First-principles data

cubic AlCuNiMo (F4̄3m, #216) was studied in AM05+SOC, where its magnetization M equals 0.15 μB per atom.
Within HSE, CrAuSe4 (P2/m) is found to have a mean atomic volume of 22.7 Å^3/atom.
KGdPo2 (P63/mmc) was studied in HSE, where its heat of formation equals -1.35 eV per atom.
When ZnSrGeS4 (orthorhombic, Fdd2) is measured, the band gap is 3.63 eV. Within HSE, tetragonal ZnSrGeS₄ (I4̄, #82) is found to have a calculated minimum direct band gap of 3.384 eV and a direction-averaged hole mass mh (harmonic mean) of 1.277 m0.